Simulation summary

Formula & Space group & Case & Functional & Remark & Result \\
\hline
BaSrMgSi₂O₇ & No. 4 & hole-type charge carriers & r2SCAN+SOC & The holes are so heavy that they may hop rather than move in bands, which the calculation assumes & thermoelectric power at 600 K and a carrier density of 1e+18 cm⁻³ 823 μV K⁻¹; thermoelectric power at 600 K and a carrier density of 1e+19 cm⁻³ 624 μV K⁻¹; thermoelectric power at 600 K and a carrier density of 1e+20 cm⁻³ 426 μV K⁻¹; thermoelectric power at 600 K and a carrier density of 1e+21 cm⁻³ 228 μV K⁻¹ \\
NaSi₂O₄(OH)·H₂O & No. 43 & - & DFT (r2SCAN) & - & max. thickness-shear k² 0.5 %; largest effective transverse piezoelectric coefficient of a clamped film 0.12 C m⁻²; max. energy harvesting FoM 0.34 GPa \\
Sr₇Mn₄O₁₅ & No. 14 & at 600 K & r2SCAN+U & - & frequency below which phonons contribute 50% of κL in 100 nm grains 54 1/cm; frequency below which phonons contribute 90% of κL in 100 nm grains 503 1/cm \\
LiGaRh₄O₈ & No. 216 & - & DFT (r2SCAN) & - & Fröhlich polaron constant α of conduction electrons 0.540; binding energy of the electron polaron 40 meV; polaronic electron mass 0.62 m_e; valence-band Fröhlich constant 1.33; Eb (hole polaron) 99 meV; average ħω_LO 73 meV \\
RuPSe & No. 14 & - & DFT (r2SCAN) & - & cV(298 K) 0.311 kJ/(kg K) \\
TiAt₂ & No. 164 & at 300 K & r2SCAN+rVV10 & - & frequency below which phonons contribute 50% of κL 36 1/cm; frequency below which phonons contribute 90% of κL 68 1/cm \\
NbV3O10 & P-4m2 & electrons & r2SCAN+SOC & - & thermoelectric power at room temperature and a carrier density of 1e+18 cm⁻³ -651 μV K⁻¹; thermoelectric power at room temperature and a carrier density of 1e+19 cm⁻³ -453 μV K⁻¹; thermoelectric power at room temperature and a carrier density of 1e+20 cm⁻³ -255 μV K⁻¹; thermoelectric power at room temperature and a carrier density of 1e+21 cm⁻³ -72 μV K⁻¹ \\
type-II clathrate Ge & - & - & hybrid DFT (HSE06) & - & intrinsic carrier density at 900 K 1.7e+16 cm^-3 \\